DFT results

Formula	Case	observed	Functional	Computed minimum vertical band gap [eV]	Median optical transition energy [eV]
high-pressure clinoenstatite (MgSiO3)	(100) biaxial strain, ε = -1%	unstrained MgSiO3 (enstatite, Pbca): band gap 8.8 eV (300 K, normal-incidence specular reflectance)	HSE	6.824	14.94